Computed values

When a (0001) slab of Li2Cu3Zn in R-3m, No. 166 is calculated with r2SCAN meta-GGA, the meta-GGA (r2SCAN) adsorption energy for *H is -0.40 eV, the meta-GGA (r2SCAN) adsorption energy for *S is -2.11 eV and the difference in adsorption energies (H minus S) at the r²SCAN level is 1.71 eV. We ran r2SCAN meta-GGA on the (114) surface of Mn5In2Si in I4/mmm (slab: large) and found that its meta-GGA (r2SCAN) adsorption energy for *H is -0.82 eV, its meta-GGA (r2SCAN) adsorption energy for *N is -1.13 eV and its difference in adsorption energies (H minus N) at the r²SCAN level is 0.31 eV. We ran r2SCAN meta-GGA on Ni3Sn2Sb in Cmcm (remark: −0.11 eV and −0.69 eV on other faces) and found that its meta-GGA (r2SCAN) adsorption energy for *H is -0.619 eV. When YZr3N4 in C2/m, No. 12 (slab: large) is calculated with r2SCAN meta-GGA, the meta-GGA (r2SCAN) adsorption energy for *H is -0.50 eV, the meta-GGA (r2SCAN) adsorption energy for *N is 0.18 eV and the difference in adsorption energies (H minus N) at the r²SCAN level is -0.68 eV. When a (130) slab of Zr4SiC2 in Cmcm, No. 63 is calculated with r2SCAN meta-GGA, the meta-GGA (r2SCAN) adsorption energy for *H is -1.52 eV. When Ta5GeSi2 in I4/mcm, No. 140 is calculated with r2SCAN meta-GGA, the meta-GGA (r2SCAN) adsorption energy for *H is -1.27 eV. When Hf3BN2 in Immm, No. 71 is calculated with r2SCAN meta-GGA, the meta-GGA (r2SCAN) adsorption energy for *H is -0.49 eV, the meta-GGA (r2SCAN) adsorption energy for *Cl is -1.95 eV and the difference in adsorption energies (H minus Cl) at the r²SCAN level is 1.46 eV. When a (010) slab of Fe2Ir in Cmcm, No. 63 is calculated with r2SCAN meta-GGA, the meta-GGA (r2SCAN) adsorption energy for *H is -0.65 eV, the meta-GGA (r2SCAN) adsorption energy for *S is -1.88 eV and the difference in adsorption energies (H minus S) at the r²SCAN level is 1.23 eV. We ran r2SCAN meta-GGA on a (110) slab of TaW7 in Im-3m, No. 229 and found that its meta-GGA (r2SCAN) adsorption energy for *H is -0.94 eV, its meta-GGA (r2SCAN) adsorption energy for *Cl is -2.09 eV and its difference in adsorption energies (H minus Cl) at the r²SCAN level is 1.16 eV. We ran r2SCAN meta-GGA on a (131) slab of CoIr5 in Cmmm, No. 65 and found that its meta-GGA (r2SCAN) adsorption energy for *H is -0.588 eV. We ran r2SCAN meta-GGA on a (010) slab of Cu3Sn in Cmcm, No. 63 and found that its meta-GGA (r2SCAN) adsorption energy for *H is -0.398 eV. When a (20-1) slab of lithium cuprate in C2/m, No. 12 is calculated with r2SCAN meta-GGA, the meta-GGA (r2SCAN) adsorption energy for *H is 0.38 eV, the meta-GGA (r2SCAN) adsorption energy for *S is 1.06 eV and the difference in adsorption energies (H minus S) at the r²SCAN level is -0.67 eV. When a (210) slab of MnFeGa in Pnma, No. 62 is calculated with r2SCAN meta-GGA, the meta-GGA (r2SCAN) adsorption energy for *H is -0.713 eV. When a (112) slab of Pt5SnSi in P4/mmm, No. 123 is calculated with r2SCAN meta-GGA, the meta-GGA (r2SCAN) adsorption energy for *H is -0.76 eV, the meta-GGA (r2SCAN) adsorption energy for *O is 0.16 eV and the difference in adsorption energies (H minus O) at the r²SCAN level is -0.92 eV. When a (010) slab of Mn3FeGe2 in Ibam, No. 72 is calculated with r2SCAN meta-GGA, the meta-GGA (r2SCAN) adsorption energy for *H is 0.235 eV, the adsorption energy of CO calculated with the r²SCAN functional is -0.90 eV and the atomic hydrogen adsorption energy minus CO adsorption energy from the r²SCAN meta-GGA is 1.13 eV. When a (0001) slab of Ni2AsTe2 in P63/mmc, No. 194 (slab: large) is calculated with r2SCAN meta-GGA, the meta-GGA (r2SCAN) adsorption energy for *H is 0.87 eV, the adsorption energy of OOH calculated with the r²SCAN functional is 4.683 eV and the atomic hydrogen adsorption energy minus OOH adsorption energy from the r²SCAN meta-GGA is -3.81 eV.